DFT results

According to r2SCAN, CuNiCa$_{2}$H$_{6}$ in Fm-3m has a mean atomic volume of 8.9 Å³ per atom.
At the r2SCAN level, Nb$_{8}$Ta$_{4}$Hf$_{2}$Sc in I4/mmm shows an E$_{form}$ of 0.03 eV per atom.
According to rev-vdW-DF2, double perovskite InCs$_{2}$SbCl$_{6}$ has a mean atomic volume of 34.5 Å³ per atom.
According to r2SCAN, CaTiVCo2Sb3 in P3m1 has a density of 6.50 g/cm3, a decomposition energy ΔE$_{d}$ (compound minus competing phases) of 41 meV atom⁻¹ and a cohesive energy of 4.14 eV per atom.